Task: estimate the LDA result for SnGe4Se3Te2 (I4mm, #107).
Answer: formation enthalpy -0.2 eV atom⁻¹